Computed values

crystal & symmetry & case & method & remark & result \\
\hline
product complex for the gas-phase ligand-exchange reaction SiH(OCH$_{3}$)$_{3}$ + AlH$_{3}$ → SiH$_{2}$(OCH$_{3}$)$_{2}$ + AlH$_{2}$(CH$_{3}$O) & - & spin multiplicity 1 & ωB97M-V//ωB97X-D3(BJ) & not checked against measurements & ΔH(298 K) relative to separated reactants -124.5 kJ/mol \\
surface step HCOOH* → HCO* + OH* on Ir (211) precovered by 1.6 (EtCp) per nm² & - & periodic surface cell of 1.82 square nanometres & harmonic transition-state theory on optB88-vdW//rev-vdW-DF2 & the same calculation in rev-vdW-DF2 missed its lab check on clean surfaces' barriers; any barrier to entering the layer is left out & common logarithm of the reaction probability per surface collision from the gas phase at 300 °C, layer blocking not included -0.1 \\
alpha-alumina & R$\bar{3}$c & carbon on the aluminum site neighboring lanthanum on the aluminum site (C$_\text{Al}$–La$_\text{Al}$), most stable configuration of each charge state & DD-r²SCAN & the supercell may bias an open shell's anisotropy; not checked against measurements & lowest eigenvalue of the elastic dipole tensor in charge state +2, with the Fermi level at the VBM (positive for lattice expansion) 19.1 eV; middle of the three eigenvalues of the elastic dipole P, charge state q = +2, Fermi level pinned at the VBM, P > 0 for expansion 30.7 eV; largest principal value of the elastic dipole tensor in charge state +2 with the Fermi level at the VBM (positive for lattice expansion) 47.4 eV \\
gallium nitride & - & boron on the gallium site neighboring manganese on the gallium site (B$_\text{Ga}$–Mn$_\text{Ga}$), charge +2, spin 1, about Cs symmetry, nucleus: Ga with 4 N at 1.93 to 2.02 Å, 3.2 Å from the atom with the most spin, mean of 2 alike & r²SCAN on HSE06 geometries & - & ⁶⁹Ga nuclear quadrupole coupling eQV_zz/h 23.5 MHz; N↑ − N↓ in the atom's Voronoi cell 0.007 electrons \\
orthorhombic palladium monosilicide & Pnma & free-standing (010) slab, 0.52 nm thick,, 3-atomic-layer-thick film & RPBE on rescaled r²SCAN geometries & not checked against measurements & per-atom excess energy E$_{exc}$ vs. bulk (0 K) 0.389 eV atom⁻¹; energy relative to bulk, normalised to the nominal surface area (T = 0 K) 1.07 J m⁻² \\
gaseous Al(OMe)3 & - & name: trimethoxoaluminium & binary-encounter-Bethe (BEB) theory on G0W0 levels//ωB97X-D3(BJ) & not checked against measurements & electron-impact total ionization cross section (TICS) at 12 eV 0.392 Å²; electron-impact total ionization cross section (TICS) at 15 eV 1.77 Å²; electron-impact total ionization cross section (TICS) at 20 eV 5.29 Å²; electron-impact total ionization cross section (TICS) at 30 eV 10.7 Å²; electron-impact total ionization cross section (TICS) at 50 eV 15.6 Å²; electron-impact total ionization cross section (TICS) at 70 eV 16.9 Å² \\
the transition state of the gas-phase protolysis IrCl(CO)3 + HI → IrI(CO)3 + HCl & - & singlet path & ωB97X-D3(BJ) & - & r(H–Cl) for the bond being formed 1.49 Å; Mayer bond order (MBO) of the H–Cl bond being formed 0.54 \\
gaseous VCl3(SMe) & - & name: trichloro(methanethiolato)vanadium & G0W0@ωB97X-D3(BJ)//ωB97X-D3(BJ) & not checked against measurements & IE of occupied level 1, numbered from the top with degenerate levels merged 9.5 eV; IE of occupied level 2, numbered from the top with degenerate levels merged 10.0 eV; IE of occupied level 3, numbered from the top with degenerate levels merged 10.2 eV; IE of occupied level 4, numbered from the top with degenerate levels merged 11.3 eV; IE of occupied level 5, numbered from the top with degenerate levels merged 11.5 eV; IE of occupied level 6, numbered from the top with degenerate levels merged 12.0 eV \\
rhombohedral lanthanum aluminate & - & scandium on the aluminum site (Sc$_\text{Al}$), most stable configuration of each charge state & HSE06 & rough, as the host's stress is far from linear; it may have changed its form; not checked against measurements & change in defect formation energy at -2% biaxial strain in the (001) plane for charge state 0 485 meV \\
aqueous-phase scission of the Si-C linkage by HF with H$_{3}$O⁺ in the Si(OH)F$_{2}$-CH$_{3}$ cluster representing a low-κ organosilicate dielectric & - & 3 additional explicit water molecules, 1 M preassociated etchant, alternative associative pathway, not the lowest path found & ωB97M-V/SMD//B3LYP-D4 & this method missed its lab check & Gibbs free energy barrier at 25 °C (largest rise from the reactants or any preceding minimum) 152.4 kJ/mol \\
perovskite SrZrO$_{3}$ with 2 substitutional Na_Sr and 1 V_O in 8 formula units & - & most stable configuration found, stress-free, Pm symmetry, pseudocubic setting (a ≤ b ≤ c) & r²SCAN+rVV10 & this method missed its lab check; the cell is polar, so this may be a frozen ferroelectric's response; its force constants are noisier than usual & soft-mode frequency ω$_{s}$ in the a direction 83 1/cm; soft phonon frequency for polarization along b 219 1/cm; frequency of the soft mode polarized along c 104 1/cm; Δε$_{soft}$/ε$_{ion}$ along a 0.12; soft-mode fraction of the ionic dielectric constant along b 0.14; c-axis soft-mode contribution normalized to the c-axis ionic dielectric constant 0.11 \\
clean Mo(110) surface & - & Al atom (in CH3Al; bonded to C, and to 4 Mo of the surface) of reacted AlMeCl2 (split into CH3Al (on Mo) and 2 × Cl (on Mo)), θ = 0.89 nm⁻² & r²SCAN ΔSCF on r²SCAN+rVV10 geometries & not checked against measurements; other products may be lower & core-level Al 2p3/2 binding-energy shift (relative to Al bonded to C and 2 Cl in gaseous AlMeCl2, after adding the adsorbate-free surface's work function) -4.98 eV; initial-state part of the Al 2p3/2 shift (relative to Al bonded to C and 2 Cl in gaseous AlMeCl2, after adding the adsorbate-free surface's work function) -1.36 eV; final-state (screening) part of the Al 2p3/2 shift (relative to Al bonded to C and 2 Cl in gaseous AlMeCl2, after adding the adsorbate-free surface's work function) -3.62 eV \\